Computed values

| compound | case | theory | remark | shortest Al-Al bond distance [Å] | longest Al–Al bond length [Å] | Al(surface)-C(adsorbate) bond distance [Å] |
|---|---|---|---|---|---|---|
| pristine aluminum (111) substrate | surface Al atom (bonded to 9 Al, and to C of the adsorbate; 0.1 Å above the adsorbate-free surface's top heavy atom) beside the adsorbed product of the step W(CO)6 → W(CO)5* + CO*, coverage 0.91 × 10¹⁴ cm⁻² | r2SCAN+rVV10 | the product may have lower forms | 2.81 | 2.90 | 2.02 |